We ran PBEsol+D3(BJ) on Cd5 Hg1 S3 Se3 (P3m1, #156) (remark: doubtful: the gap is so narrow that the bands may be inverted) and found that its hole mass (harmonic mean over directions) is 0.132 m_e.

We ran DFT-PBEsol on ordered Al2Sn0.5Ge0.5Te (I-4, #82) (uniaxially strained by -1.2% along [110]) and found that its hole mass (harmonic mean over directions) is 0.184 m_e, its energy relative to the unstrained cell is 0.957 meV/atom and its uniaxial stress, positive in tension is -0.877 GPa.